Calculated properties

- AlNdSiGe (space group P3m1, trigonal): PBEsol+SOC calculated band gap 0.00 eV
- NbGeAs (space group P4/nmm, tetragonal), (100) face, 10.7 Å film: r2SCAN+D3(BJ) work function 4.44 eV
- Sn₃Cu₂Au (space group R3̄, rhombohedral), (112̄0) face, 3.6 Å film: HSE06 calculated band gap 0.00 eV
- Ru₆Ta₅Zr (space group P2/m, monoclinic), (001) face, 20.4 Å film: HISS (remark: doubtful: it includes the strain energy of another functional's geometry) surface energy 2.54 J/m²